Computed values

Task: estimate the PBEsol result for neutral antisite C on the N sublattice in Ti₃CN₂ [No. 164] (supercell size: 24 atoms).
Answer: density of states within about 0.4 eV of the Fermi level 0.341 states/eV per atom

Task: estimate the LDA result for the (001) surface of FeB-type TiSi [Pnma] (5.0 Å film).
Answer: density of states within about 0.2 eV of the Fermi level 1.269 states/eV per atom